Computed values

HfV3O8 in P2/m, No. 10 | PET-OMat-S (machine-learned potential) (remark: without LO-TO splitting) | maximum zone-center phonon frequency (no LO-TO splitting) 783 cm^-1
InCu3O2 in R-3m, No. 166, +3.6% (0001) biaxial strain | DFT (PBEsol) (remark: without LO-TO splitting) | maximum zone-center phonon frequency (no LO-TO splitting) 636 cm^-1
B2NP in R3m, No. 160, -2% (0001) biaxial strain | GFN1-xTB (tight binding) (remark: without LO-TO splitting) | maximum zone-center phonon frequency (no LO-TO splitting) 974 cm^-1
GeBiSbTe4 in I-4m2, No. 119 | PW91 (remark: without LO-TO splitting) | maximum zone-center phonon frequency (no LO-TO splitting) 105 cm^-1
BaSr2Ti3O9 in P-3m1, No. 164 | DFT (r2SCAN) (remark: without LO-TO splitting) | maximum zone-center phonon frequency (no LO-TO splitting) 801 cm^-1
AlGaP2 in P-4m2, No. 115 | DFT-LDA (remark: without LO-TO splitting) | maximum zone-center phonon frequency (no LO-TO splitting) 447 cm^-1
Ta5VN6 in P-62m, No. 189 | SevenNet-l3i5 (machine-learned potential) (remark: without LO-TO splitting) | maximum zone-center phonon frequency (no LO-TO splitting) 661 cm^-1
SnSiS4 in C2, No. 5 | DFT-LDA (remark: without LO-TO splitting) | maximum zone-center phonon frequency (no LO-TO splitting) 548 cm^-1
hcp Cu, +1.2% (11-20) biaxial strain | ADP (force field) (remark: without LO-TO splitting) | maximum zone-center phonon frequency (no LO-TO splitting) 249 cm^-1
alpha-GeTe | DFT (PBE) (remark: without LO-TO splitting) | maximum zone-center phonon frequency (no LO-TO splitting) 163 cm^-1 [experiment: highest zone-centre phonon 122 cm⁻¹ (rhombohedral, A1 mode, Raman)]
MgGa2GeN4 in I-4, No. 82 | PET-MAD-S 1.6 (machine-learned potential) (remark: without LO-TO splitting) | maximum zone-center phonon frequency (no LO-TO splitting) 711 cm^-1
half-Heusler ZrCoBi, uniaxial strain ∥ [001]: -1% | DFT (PBEsol) (remark: without LO-TO splitting) | maximum zone-center phonon frequency (no LO-TO splitting) 227 cm^-1